Simulation summary

Ni4BiSb12 (Im-3) | r2SCAN meta-GGA | electrons per atom (filled shells, Sb 5s): 1.8 | band centre from the Fermi level (filled shells, Sb 5s): -9.50 eV | electrons per atom (filled shells, Sb 5p): 3.3 | band centre from the Fermi level (filled shells, Sb 5p): -3.50 eV
monoclinic Nb3Cs2O5Cl7 (C2/c, monoclinic) | r²SCAN+rVV10 | electrons per atom (filled shells, Cl 3p): 5.5 | band centre from the valence band top (filled shells, Cl 3p): -1.14 eV
rhombohedral U4K3O12 (R-3m, rhombohedral) | r²SCAN+U | electrons per atom (filled shells, O 2p): 4.6 | band centre from the valence band top (filled shells, O 2p): -2.78 eV
Pd3Ag2Sb2 (R-3m) | r2SCAN meta-GGA | electrons per atom (filled shells, Pd 4d): 9.4 | band centre from the Fermi level (filled shells, Pd 4d): -3.29 eV | electrons per atom (filled shells, Ag 4d): 9.9 | band centre from the Fermi level (filled shells, Ag 4d): -4.85 eV | electrons per atom (filled shells, Sb 5s): 1.7 | band centre from the Fermi level (filled shells, Sb 5s): -9.81 eV
rhombohedral Sc8Te4Se3S (R-3m, rhombohedral) | r2SCAN meta-GGA | electrons per atom (filled shells, Se 4p): 4.7 | band centre from the Fermi level (filled shells, Se 4p): -5.33 eV | electrons per atom (filled shells, S 3p): 4.6 | band centre from the Fermi level (filled shells, S 3p): -5.93 eV
tetragonal Rh4NiCa2As3 (P-4m2, tetragonal) | r2SCAN meta-GGA | electrons per atom (filled shells, Ni 3d): 8.8 | band centre from the Fermi level (filled shells, Ni 3d): -1.93 eV | electrons per atom (filled shells, Rh 4d): 8.4 | band centre from the Fermi level (filled shells, Rh 4d): -2.95 eV | electrons per atom (filled shells, As 4s): 1.6 | band centre from the Fermi level (filled shells, As 4s): -12.18 eV
monoclinic AlK2CsF6 (P2_1/c, monoclinic) | r2SCAN meta-GGA | electrons per atom (filled shells, Cs 5p): 5.9 | band centre from the valence band top (filled shells, Cs 5p): -5.04 eV | electrons per atom (filled shells, K 3p): 6.0 | band centre from the valence band top (filled shells, K 3p): -9.75 eV | electrons per atom (filled shells, Al 3p): 0.5 | band centre from the valence band top (filled shells, Al 3p): -2.47 eV
orthorhombic Y2CaSe3 (Immm, orthorhombic) | r2SCAN meta-GGA | electrons per atom (filled shells, Y 4d): 2.2 | electrons per atom (filled shells, Se 4p): 4.9 | band centre from the Fermi level (filled shells, Se 4p): -5.03 eV